| crystal | system | functional | remark | Fermi level, counted upwards from the conduction band minimum, at which the ion takes two electrons and parts into a neutral O vacancy and a distant ion (charge +1) [eV] |
|---|---|---|---|---|
| F on O's site in amorphous Ga2O3 | at an O site originally bonded to Ga at 1.83 Å, Ga at 1.90 Å, Ga at 1.93 Å | r2SCAN | a learned potential made the glass; not checked against measurements; one site in one model | 0.07 |
| O-site F dopant in amorphous InGaZnO (In/Ga/Zn = 2/1/1) | O site, original bond lengths 1.84 Å (Ga), 1.86 Å (Zn), 2.14 Å (In) | r2SCAN | a learned potential made the glass; not checked against measurements; one site in one model; includes a lasting rearrangement of the glass | 0.93 |
| Cl_O in a-In2O3 | site-averaged value | DD-PBE0 | a learned potential made the glass; not checked against measurements; the sites that gave a value needn't be typical; some of the neutral vacancies are shallow in r2SCAN, and may ionise in a larger cell | 0.37 |
| F on O's site in amorphous In-Zn oxide (In:Zn = 2:1) | at an O site originally bonded to In at 2.09 Å, In at 2.09 Å, In at 2.12 Å | HSE06 | a learned potential made the glass; not checked against measurements; one site in one model | 0.97 |
| O-site F dopant in amorphous InGaZnO (In/Ga/Zn = 1/1/4) | site: O, original bond lengths: O–Zn 1.97 and 1.97 Å, O–In 2.08 and 2.48 Å | r2SCAN | a learned potential made the glass; not checked against measurements; one site in one model | 0.69 |
| O-site Cl dopant in amorphous InGaZnO (In/Ga/Zn = 1/3/2) | parent site O, CN = 4: Ga (1.82 Å), Zn (1.99, 2.00, 2.02 Å) | DD-PBE0 | a learned potential made the glass; not checked against measurements; one site in one model | -0.54 |
| Cl on O's site in amorphous In-Zn oxide (In:Zn = 5:1) | at an O site originally bonded to Zn at 1.90 Å, In at 2.09 Å, In at 2.22 Å | DD-PBE0 | a learned potential made the glass; not checked against measurements; one site in one model | 1.69 |
| F dopant at the O site of amorphous In-Zn-O with cation ratio In:Zn = 1:5 | at an O site with original Zn–O bond lengths of 1.94, 1.94, 2.03 and 2.14 Å | HSE06 (relaxed in HSE06) | a learned potential made the glass; not checked against measurements; one site in one model | 0.74 |
| F on O's site in amorphous Ga-Zn oxide (Ga:Zn = 1:1) | at an O site originally bonded to Ga at 1.89 Å, Zn at 1.94 Å, Zn at 1.97 Å, Zn at 2.05 Å | HSE06 (relaxed in HSE06) | a learned potential made the glass; not checked against measurements; one site in one model; includes a lasting rearrangement of the glass | -0.12 |
| O-site F dopant in amorphous InGaZnO (In/Ga/Zn = 3/2/1) | O position, pre-defect bond distances (Å): 1.91 (Ga), 2.17 (In), 2.21 (In), 2.24 (Zn) | HISS | a learned potential made the glass; not checked against measurements; one site in one model; includes a lasting rearrangement of the glass | 0.56 |
| F dopant at the O site of amorphous Ga-Zn-O with cation ratio Ga:Zn = 2:1 | at an O site with original bond lengths of 1.84 and 1.88 Å (Ga–O) and 1.96 Å (Zn–O) | DD-PBE0 | a learned potential made the glass; not checked against measurements; one site in one model; includes a lasting rearrangement of the glass | -0.23 |
| Cl on O's site in amorphous Ga-Zn oxide (Ga:Zn = 1:2) | at an O site originally bonded to Zn at 1.90 Å, Zn at 1.92 Å, Zn at 1.95 Å, Zn at 2.04 Å | r2SCAN | a learned potential made the glass; not checked against measurements; one site in one model; may include the glass's own relaxation; includes a lasting rearrangement of the glass | 0.01 |
| F on O's site in amorphous In-Ga oxide (In:Ga = 1:2) | at an O site originally bonded to Ga at 1.88 Å, Ga at 1.91 Å, Ga at 1.95 Å | HSE06 | a learned potential made the glass; not checked against measurements; one site in one model | 0.72 |
| O-site F dopant in amorphous InGaZnO (In/Ga/Zn = 5/1/3) | oxygen site, original nearest neighbors: Zn 1.99 Å, In 2.05 Å, In 2.09 Å | DD-PBE0 | a learned potential made the glass; not checked against measurements; one site in one model | 0.17 |
| O-site Cl dopant in amorphous InGaZnO (In/Ga/Zn = 1/3/6) | site-averaged value | HISS | a learned potential made the glass; not checked against measurements; some of the neutral vacancies are shallow in r2SCAN, and may ionise in a larger cell | 0.03 |
| Cl dopant at the O site of amorphous In-Ga-O with cation ratio In:Ga = 3:1 | at an O site with original bond lengths of 1.81 and 1.99 Å (Ga–O) and 2.10 Å (In–O) | HISS | a learned potential made the glass; not checked against measurements; one site in one model | 0.24 |
| F on O's site in amorphous In-Ga-Zn oxide (In:Ga:Zn = 10:1:1) | at an O site originally bonded to In at 2.09 Å, In at 2.15 Å, In at 2.26 Å, In at 2.42 Å | DD-PBE0 | a learned potential made the glass; not checked against measurements; one site in one model | 0.45 |
| Cl dopant at the O site of amorphous In-Zn-O with cation ratio In:Zn = 1:3 | on a fourfold-coordinated O site with Zn (1.97, 1.99, 2.06 Å) and In (2.22 Å) neighbors in the pristine host | HISS | a learned potential made the glass; not checked against measurements; one site in one model | 0.76 |
| O-site F dopant in amorphous InGaZnO (In/Ga/Zn = 1/2/1) | O site originally coordinated by two Ga (1.84, 1.93 Å), one In (2.10 Å) and one Zn (2.30 Å) | HSE06 (relaxed in HSE06) | a learned potential made the glass; not checked against measurements; one site in one model | 0.23 |
| O-site Cl dopant in amorphous InGaZnO (In/Ga/Zn = 2/3/1) | site-averaged value | DD-PBE0 | a learned potential made the glass; not checked against measurements; the sites that gave a value needn't be typical | -0.18 |
| F on O's site in amorphous Ga-Zn oxide (Ga:Zn = 1:5) | at an O site originally bonded to Ga at 1.82 Å, Zn at 1.94 Å, Zn at 2.07 Å, Zn at 2.11 Å | DD-PBE0 | a learned potential made the glass; not checked against measurements; one site in one model | -0.11 |
| F on O's site in amorphous InGaZnO4 (cooled at 3 K/ps) | at an O site originally bonded to Zn at 2.02 Å, In at 2.07 Å, Zn at 2.10 Å, In at 2.12 Å | DD-PBE0 | a learned potential made the glass; not checked against measurements; one site in one model; includes a lasting rearrangement of the glass | 0.28 |
| Cl on O's site in amorphous In-Zn oxide (In:Zn = 1:2) | at an O site originally bonded to Zn at 1.95 Å, Zn at 2.03 Å, In at 2.12 Å, In at 2.51 Å | HSE06 | a learned potential made the glass; not checked against measurements; one site in one model | 0.83 |
| O-site Cl dopant in amorphous InGaZnO (In/Ga/Zn = 5/1/6) | at an O site with original bond lengths of 1.90 and 1.93 Å (Zn–O) and 2.09 Å (In–O) | HSE06 (relaxed in HSE06) | a learned potential made the glass; not checked against measurements; one site in one model; a lower form exists; includes a lasting rearrangement of the glass | 0.90 |
| F dopant at the O site of amorphous In-Zn-O with cation ratio In:Zn = 1:1 | fourfold oxygen site, bonds of 1.93, 1.95 and 2.18 Å to Zn and 2.05 Å to In before defect formation | DD-PBE0 | a learned potential made the glass; not checked against measurements; one site in one model | 0.19 |